DFT results

## one Mo atom on substrate-free monolayer 1H-WSe₂ with a W-centred vacancy including three of its first-shell Se atoms (cut from the top face)
HSE06+rVV10 on r2SCAN+rVV10 geometries results
remark: not checked against measurements; leaving the opening costs more
barrier to pass through the sheet from its deepest site: 1.33 eV

## polar orthorhombic (Pca21) HfO₂ with Gd on 12.5% of the cation sites and Ta on 12.5% of the cation sites, stress-free, one quasi-random Hf24Gd4Ta4O64 cell
hybrid DFT (HSE06) results
remark: not checked against measurements
lattice constant a: 5.275 Å
lattice constant b: 5.068 Å
lattice constant c: 5.098 Å

## N-doped Ru(10-10) (one substitutional dopant, site 0.7 Å below the surface), N relaxes off the site
rev-vdW-DF2 results
remark: this method missed its lab check on pure metals; metastable, as the impurity lies lower away from the site
substitution energy (N taken from gaseous NH3 minus 3/2 H2, Ru returned to solid Ru): 1.74 eV
segregation energy (from the like site 4.6 Å deep, negative if this site is favored): -2.30 eV

## isolated neutral O–Bi atom pair, lowest electronic state found
scalar-relativistic r2SCAN results
highest occupied orbital energy (0.2 Å apart): -2.81 eV
highest occupied orbital energy (0.25 Å apart): -2.70 eV
highest occupied orbital energy (0.3 Å apart): -2.75 eV
highest occupied orbital energy (0.35 Å apart): -3.26 eV
highest occupied orbital energy (0.4 Å apart): -3.95 eV
highest occupied orbital energy (0.45 Å apart): -4.08 eV

## 16-formula-unit anatase TiO₂ cell containing 1 Mg_Ti and 1 oxygen vacancy (V_O), lowest arrangement found, stress-free
DFT (PBEsol) results
remark: the same calculation in r2SCAN+rVV10 missed its lab check; these methods wrongly put other TiO2 phases below rutile
energy relative to the rutile phase: -44.2 meV per formula unit

## amorphous In-Zn-O with In:Zn = 5:1, O atom (neighbours In at 2.14 Å (which has 5 O), In at 2.18 Å (5 O), In at 2.28 Å (6 O), In at 2.33 Å (6 O); 2.43 Å from the defect) at interstitial H (charge -1; as H on metal; nearest metals In at 1.9 Å, In at 1.9 Å, In at 2.1 Å, In at 3.0 Å and In at 3.2 Å)
r2SCAN ΔSCF results
remark: not checked against measurements; a learned potential made the glass; usually not the lowest form at this charge; without the cell's charged background, about 0.2 eV higher per unit of positive charge
core-level O 1s binding-energy shift (relative to its element's mean in the defect-free film): 0.15 eV

## short-circuited W(110)/Hf₀.₅Zr₀.₅O₂(001)/W(110) capacitor with a polar Pca2_1 film, 8 cation planes thick, ordered alloy, bcc W strained to fit the film, abrupt single-domain model, polarization counted from cubic fluorite, with 1/2 O removed and 1/2 F added for each outermost cation at its top interface
RPBE on r2SCAN+rVV10 geometries results
remark: not checked against measurements; such voltages were far off in lab checks, mostly with the wrong sign
built-in voltage (top electron barrier minus bottom, at zero displacement field): -0.18 V

## TiO₂:In,F (rutile, 2 In_Ti + 2 F_O in 8 f.u.), lowest arrangement found, stress-free, space group Amm2, the ideal rutile cell's axes a ≤ b
DFT-LDA results
remark: the same calculation in PBEsol on the r2SCAN+rVV10 structure missed its lab check
optical permittivity along a: 5.93
optical permittivity along b: 5.93
optical permittivity along c: 6.29

## gaseous BeMe2, name: dimethylberyllium
CCSD(T)//ωB97X-D3(BJ) results
remark: not checked against measurements
vertical ionization energy: 10.66 eV
adiabatic ionization energy: 10.01 eV

## distorted form of the adsorbate-free c-TaN(100) surface, surface Ta atom (bonded to 5 N, and to Cl of the adsorbate; 0.5 Å below the adsorbate-free surface's top heavy atom) beside reacted SiMe3Cl (split into C3H9Si (on Ta) and Cl (on Ta)), coverage 0.65 per nm²
r2SCAN+rVV10 results
remark: the thin slab distorts; the surface is metastable, as it has a lower form; other products may be lower
shortest bond length Ta-N: 2.19 Å
longest bond length Ta-N: 2.35 Å
bond length Ta-Cl (to the adsorbate): 2.40 Å

## gas-phase reaction ZnMe(CF3) → ZnMe + CF3
a collision-limit estimate on r2SCAN-D4//PBE0-D3(BJ) results
remark: not checked against measurements
log10 of an upper bound on the high-pressure rate constant in s⁻¹ (200 °C): -13.8
log10 of an upper bound on the high-pressure rate constant in s⁻¹ (300 °C): -8.2
log10 of an upper bound on the high-pressure rate constant in s⁻¹ (400 °C): -4.3

## Mo (Im-3m, No. 229), Li substituting for Mo at the unstable stacking fault for 1/2[11-1] slip on (112)
RPBE on r2SCAN geometries results
remark: not checked against measurements
segregation energy (on the site nearest the fault plane, negative if bound): -0.456 eV

## adsorbed CH₃C(CH₂)CH₃ on Al-terminated θ-CuAl₂(001)
rev-vdW-DF2 results
shortest bond from adsorbate C to surface Al: 2.02 Å
longest C-C bond length within the adsorbate: 1.55 Å

## CHC(C)OH adsorbate on Ir(211)
rev-vdW-DF2 results
remark: this method missed its lab check
formation energy (against CH4(g), H2O(g) and H2(g)): 2.39 eV

## F-atom loss on electron ionization of gaseous SbHF₂ (products: SbHF⁺ + F + 2 e⁻)
B2GP-PLYP-D3(BJ)//ωB97X-D3(BJ) results
remark: not checked against measurements
thermochemical threshold energy at 0 K: 13.25 eV

## pristine CoSi₂(111) terminated by a complete Si–Co–Si triple layer, intact adsorbed aniline, coverage 0.91 per nm²
r2SCAN on r2SCAN+rVV10 geometries results
work function with the adsorbate: 4.09 eV